First-principles data

Q: What does r2SCAN give for an O atom (bonded to 3 In and 1 Ga; 3.47 Å from the defect) at an O vacancy holding two H (charge +2; as one H on metal and a hydroxyl; the missing O was bonded to 1 In, 1 Ga and 1 Zn; nearest metals Zn at 1.9 Å, Ga at 2.0 Å, In at 2.5 Å, Ga at 2.7 Å and Ga at 3.1 Å) in non-crystalline InGaZnO4 (remark: such values missed their lab check; a learned potential made the glass; the sign means little, as η is near 1)?
A: The ¹⁷O quadrupolar coupling constant C_Q is -2.26 MHz and the η (EFG) is 0.94.

Task: estimate the HSE06 result for a Mg–N defect pair (Mg(Si)–N(O)) in quartz (SiO2) in P3221 (charge 0, spin 1/2, about C1 symmetry, nucleus: O with 2 Si at 1.60 to 1.62 Å, 2.76 Å from the atom with the most spin).
Answer: net p-electron spin within the atom's projector augmented-wave sphere 0.010 electrons

Q: What does rev-vdW-DF2 give for the reaction 1/2 [RuCl2(CO)3]2(g) + HCHO(g) → Ru(s) + 4 CO(g) + 2 HCl(g) (remark: this method missed its lab check, putting depositions too far uphill)?
A: The reaction energy without zero-point or thermal corrections is 3.58 eV, the Gibbs free energy of reaction at 200 °C and 1 bar partial pressure of each gas is 0.13 eV, the Gibbs free energy of reaction at 300 °C and 1 bar partial pressure of each gas is -0.51 eV and the Gibbs free energy of reaction at 400 °C and 1 bar partial pressure of each gas is -1.15 eV.

Q: What does r2SCAN+rVV10 give for a 2-atom Pt cluster adsorbed on Si(111) whose top Si atoms each carry one CH3 (lowest heaped or upright form)?
A: The shortest Pt-Pt internuclear distance in the cluster is 2.31 Å, the nearest-neighbour distance to surface H is 2.01 Å, the sum of the Bader charges of the cluster atoms is -0.12 e, the net Hirshfeld spin moment of the cluster is 2.0 μB and the E_adh, frozen free-cluster reference (positive = bound) is 1.06 eV.

Q: What does HSE06 on r2SCAN+rVV10 geometries give for an isolated slab with 8 metal-atom layers built from bulk ferroelectric Pca21 HfO2 in the (110) orientation (polar axis c, with 1 × (O replaced by 2 F) on each face per 36 Å² cell) (remark: not checked against measurements)?
A: The E_surf (mean of both faces, relative to the crystal and free HF and H2O at 0 K) is 0.3 J/m2, the formation energy relative to bulk monoclinic P21/c and gas-phase HF and H2O at 0 K is 158.0 meV per cation, the parent-crystal ΔE vs. bulk monoclinic (P21/c) is 72.4 meV per cation, the E(products) − E(reactants) per O replaced by 2 F when the clean slab reacts with HF and liberates H2O is -3.107 eV, the absolute value of the vacuum-level discontinuity across the film is 0.00 eV and the change in ionization potential relative to the bare film (from the bulk VBM, averaged over both surfaces) is 2.28 eV.

Q: What does r2SCAN+rVV10//rev-vdW-DF2 give for Al(CH3)Cl* on Mo(110) (remark: the same calculation in rev-vdW-DF2 missed its lab check; a pose with a barely broken bond is lower; some starts fell apart, so it may be short-lived)?
A: The ΔE_form (ref. Al(s), CH4(g), HCl(g), H2(g)) is -1.98 eV.

Q: What does ωB97M-V//r2SCAN+rVV10 give for the SiH3(NiPr2)/m-ZrO2(-111) adsorption system, fluorinated surface with 18.0 fluorine atoms/nm² (coverage 0.75 per nm², intact) (remark: not checked against measurements; the surface is metastable, as it has a lower form; a bond of the surface opens)?
A: The Ead (negative values indicate attraction to the surface) is -0.89 eV.

Task: estimate the LAK on r2SCAN geometries result for a Ga atom (neighbours O at 1.81, 1.84, 1.89 and 1.95 Å; nearest metal Zn at 2.79 Å; 4.02 Å from the defect) at an O vacancy holding one H (charge 0; as H on metal; the missing O was bonded to 1 Ga and 2 Zn; nearest metals Ga at 1.8 Å, Zn at 1.9 Å, Zn at 2.1 Å, Zn at 3.0 Å and Ga at 3.4 Å) in amorphous gallium zinc oxide with an atomic Ga:Zn ratio of 1:2 (remark: not checked against measurements; a learned potential made the glass; the isotropic part lacks core polarization; this form is never the stable one in HSE06).
Answer: ⁶⁹Ga isotropic HFC constant -30.1 MHz, smallest-magnitude ⁶⁹Ga A-tensor principal value -28.8 MHz, intermediate-magnitude principal value of the ⁶⁹Ga hyperfine tensor -29.7 MHz and ⁶⁹Ga HFC tensor principal value of greatest magnitude -31.6 MHz